V_Ga near the interface of Al2O3 with the As-terminated (001) face of In0.5Ga0.5As, 2.4 Å into the In0.5Ga0.5As from interface 1, the upper As-terminated (001) face of In0.5Ga0.5As against Al2O3, site bonded to 4 As by HSE06 (remark: one site in one model; includes a wider rearrangement of the stack; the carrier is trapped on other atoms nearby; not converged with the cell's size; a lower state of another sort isn't counted; this method missed its lab check) → effective correlation energy U_eff at charge state -1 1.61 eV
β-phase Si3N4 (0001) surface with areal densities of 6.0 NH2/nm² and 6.0 NH/nm², band of the Si-N stretch of NH2 bonded to Si (mixed with the motion of the slab's own bonds; one mode per cell) at the reacting site before the step N-H* + SiHCl3 → N-SiHCl2* + HCl, slab model with a cell area of 1.5 nm² by r2SCAN+rVV10 (remark: such values missed their lab check in r2SCAN+rVV10) → harmonic frequency ω 839 cm-1, harmonic vibrational frequency upon H-to-D isotopic substitution 798 cm-1
interstitial O near the interface of SiO2 on Si(110), 3.2 Å into the amorphous SiO2 from interface 1, bonded to 2 Si at charge 0, bonded to 1 H + 1 Si at charge -2 by HISS (remark: one site in one model; its rebonding leaves an atom further out short of a bond; the defect moves or rebonds away from this site; not converged with the cell's size; the same calculation in HSE06 missed its lab check) → effective correlation energy U_eff at charge state -1 -0.51 eV
Ta [Im-3m], randomly placed Ga atoms on Ta sites, 3.0 per 100 lattice sites, atoms at rest, averaged over directions by LDA + Kubo-Greenwood on PBEsol geometries → ρ0 16.4 μΩ cm, ρ_res/c (c = defect concentration) 5.5 μΩ cm per % of sites
amorphous multicomponent oxide with In, Ga and Zn cations in a mole ratio of 1:1:4, nearest metal to an H on metal at an O vacancy holding one H (charge +1) by LAK on r2SCAN geometries (remark: such values missed their lab check; a learned potential made the glass; some sites include a lasting rearrangement of the glass) → arithmetic mean of the unsigned ⁶⁷Zn quadrupole couplings C_Q (eQV_zz/h) at 9 such zinc sites 20.2 MHz, ⁶⁷Zn NMR quadrupolar coupling magnitude abs(C_Q), lowest of 9 Zn sites 5.9 MHz, upper end of the range of ⁶⁷Zn C_Q magnitudes across 9 sites occupied by zinc 35.9 MHz, SD (1σ) of abs(C_Q) for ⁶⁷Zn over 9 Zn sites 9.0 MHz, mean abs(C_Q) of ⁷¹Ga for 8 sites with Ga as that atom 15.7 MHz, magnitude of the weakest ⁷¹Ga NMR quadrupolar coupling C_Q among 8 such Ga sites 5.6 MHz
hydroxylated (-111) surface of monoclinic ZrO2 with 4.5 bridging OH groups per nm², Si atom (bonded to H and 3 C) of intact adsorbed SiHMe3, adsorbate coverage of 0.75 per nm² by PBEsol ΔSCF on r2SCAN+rVV10 geometries (remark: its lab check passed, but had no case like this) → binding energy Eb of the silicon 2p3/2 level with respect to the vacuum level of the surface without adsorbates (calibrated to one measured line) 105.41 eV
clean (001) surface of InAs in the β2(2×4) structure, reaction H2O(g) → OH* + H* (dissociative adsorption) at the two atoms of one dimer (bare As and bare As), dimer of the uppermost layer, lateral cell area of 2.96 nm² by rev-vdW-DF2//r2SCAN+rVV10 (remark: not checked against measurements; the adsorbed state is at another site) → E_ads of the unreacted molecule (negative = bound) -0.62 eV
fluorinated monoclinic HfO2(-111), with 18.3 F per nm², surface Hf atom (bonded to 7 O and F; 5.5 Å below the adsorbate-free surface's top heavy atom) beside intact adsorbed InMe3, coverage 0.76 per nm² by r2SCAN+rVV10 (remark: the surface is metastable, as it has a lower form; partly dissociated, with a bond stretched by over 18%; at best metastable, as a reacted form is lower; a bond of the surface opens) → shortest Hf-O bond distance 2.05 Å, longest Hf–O bond length 2.22 Å, Hf–F bond length 2.51 Å
non-crystalline In-Ga oxide of metal composition In:Ga = 1:1, O atom (bonded to 3 In; 3.83 Å from the defect) at interstitial H (charge -1; as H on metal; nearest metals Ga at 1.6 Å, In at 2.0 Å, Ga at 2.7 Å, In at 2.7 Å and Ga at 3.3 Å) by r²SCAN (remark: such values missed their lab check; a learned potential made the glass; usually not the lowest form at this charge) → ¹⁷O QCC (C_Q) 4.37 MHz, quadrupolar asymmetry 0.53
wurtzite AlN [P63mc], Ta on Al's site, charge 0, spin 1, about C3v symmetry, nucleus: N with 3 Al at 1.86 to 1.89 Å and 1 Ta at 2.04 Å, 2.04 Å from the atom with the most spin, mean of 3 alike by HSE06 → ¹⁴N principal hyperfine coupling constant (smallest in magnitude) 1.27 MHz, intermediate-magnitude principal value of the ¹⁴N hyperfine tensor -2.54 MHz, largest-magnitude principal value of the ¹⁴N hyperfine tensor -2.79 MHz, part of the ¹⁴N hyperfine constant a_iso due to core-electron spin polarization -0.65 MHz
interstitial O near the interface of monoclinic HfO2(001) on amorphous SiO2, 5.5 Å into the amorphous SiO2 from interface 1, bonded to 1 O at charge +2, bonded to 2 Si at charge -2 by HSE06 (remark: one site in one model; the defect moves or rebonds away from this site) → net spin magnetic moment in charge state 0 0.00 Bohr magnetons, nearest-neighbor distance of the O atom, to Si, charge state 0 1.597 Å, intrinsic atomic orbital (IAO) partial charge of O in charge state 0 -0.91 e
4H-SiC [P63mc], P on Si's site next to a vacancy of C, 4H polytype, charge +2, C3v symmetry, atom: the defect's P, with 3 C as neighbours by r²SCAN → ωE (stiffest axis, all other atoms clamped) 467 cm-1, Einstein-oscillator wavenumber ν̃_E for one atom vibrating along its second-stiffest axis in an otherwise rigid lattice 464 cm-1, Einstein wavenumber along the softest principal axis (all other atoms fixed) 351 cm-1
the reaction Ru(Me-amd)2(CO)2* → Ru(Me-amd)(CO)2* + Me-amd* on Al-terminated RuAl(100) precovered with 2.5 CH3 per nm², 1.61 nm² cell, Me-amd: N,N'-dimethylacetamidinate by optB88-vdW//rev-vdW-DF2 (remark: the same calculation in rev-vdW-DF2 missed its lab check on clean surfaces' barriers; the barrier may be far too high, as the path may not begin at the reactant's lowest pose; DFT didn't follow the whole path) → activation barrier relative to the adsorbed reactant 0.91 eV
Sc/H co-substituted polar orthorhombic Hf0.5Zr0.5O2, Sc at 3.12% of the cation sublattice and H at 1.56% of the anion sublattice, 0 GPa, Zr16Hf15ScO63H quasirandom supercell, single configuration by LDA → orientationally averaged static dielectric constant, clamped cell 22.6, static k value along the long a-axis at fixed strain 19.9, static relative permittivity εr along the b axis at constant strain 24.6, low-frequency dielectric constant along [001], the polar axis, at constant strain 23.3
reaction SiH2Cl2* → SiH2Cl* + Cl* on Si-terminated TaSi2(10-12) precovered with 3.9 N(CH3)2 per nm², periodic surface cell of 1.53 square nanometres by harmonic transition-state theory on r2SCAN+rVV10//rev-vdW-DF2 (remark: the same calculation in rev-vdW-DF2 missed its lab check on clean surfaces' barriers; an adsorbed state may be short-lived; it may split as it lands; the layer rearranges into a higher form than its reference, and a lower one may exist; further bonds break past the saddle) → log₁₀ of the forward rate constant kf (s⁻¹) at 200 °C 1.7, log₁₀ of the forward rate constant kf (s⁻¹) at 300 °C 3.3, log₁₀ of the forward rate constant kf (s⁻¹) at 400 °C 4.5
polar orthorhombic (Pca21) ZrO2 with N on 3.12% of the anion sites and Cl on 3.12% of the anion sites, zero stress, Zr32O60N2Cl2 supercell, homogeneous polarization switching via the tetragonal phase by HSE06 on r2SCAN+rVV10 geometries (remark: not checked against measurements) → barrier height for polarization switching 74.4 meV per formula unit